r2SCAN meta-GGA gives an In atom (bonded to 6 O; 3.72 Å from the defect) at an O vacancy (charge 0; the missing O was bonded to 4 In; nearest metals In at 1.8 Å, In at 2.0 Å, In at 2.6 Å, In at 3.0 Å and In at 3.7 Å) in non-crystalline In2O3 (remark: not checked against measurements; a learned potential made the glass; it may ionize in a larger cell; with the core hole its sign may differ) a ΔE_B(In 1s, initial state) with respect to the pristine-film In average of -0.34 eV and an initial-state In 1s core-level shift (CLS) from the same atom's binding energy in the pristine structure of 0.01 eV.